Simulation summary

When Li2Fe3O5 (space group P1) is calculated with r²SCAN+U, the maximum local magnetic moment is 3.98 μB, the J_s is 1.25 T and the min(E_non-FM) − E_FM is -25 meV per magnetic atom. When Y2MnFeO6 (space group P2_1/c) is calculated with r²SCAN, the formation energy is -2.92 eV atom⁻¹. When MgAl2S4 (space group P-42c) is calculated with r²SCAN, the calculated density is 1.69 g/cm^3 and the cohesive energy per atom is 4.24 eV atom⁻¹. When KNiBr3 (space group Pnma) is calculated with r²SCAN+rVV10, the formation energy is -1.16 eV atom⁻¹.